Simulation summary

Pd<sub>3</sub>Al in Pm-3m by PBEsol → elastic modulus C<sub>44</sub> 96.41 GPa, ν<sub>H</sub> 0.350, polycrystalline longitudinal sound velocity 5.236 km/s, polycrystalline shear wave velocity 2.512 km/s, elastic Debye temperature θ<sub>D</sub> 346.8 K
Ni<sub>2</sub>AgCu<sub>5</sub> in Pmm2, -2% axial strain in the [100] direction by EAM (force field) → V/N 12.4 A^3/atom
β-Fe2PO5 in I41/amd by WC (remark: not the ground state) → magnetic moment per atom 1.12 μB per atom
SrCu2Se4 in I41/a by MACE-MPA-0 (machine-learned potential) → V/N 25.0 A^3/atom